First-principles data

[r²SCAN] Fe5Co2Al7 (P2/m), (30-2) surface: E_surf = 2.1 J m⁻²
[r²SCAN] Fe4Pd3Pt9 (R3m): net spin moment = 0.6 μB/atom
[r2SCAN+rVV10] Si2Sb2Te (Cmc2_1, #36): cell volume per atom = 29 Å3/atom
[r2SCAN+rVV10] ZrTiS6 (Pm, #6): density = 3.48 g/cm^3, ΔE vs. competing phases = 17 meV/atom, cohesive energy = 4.95 eV per atom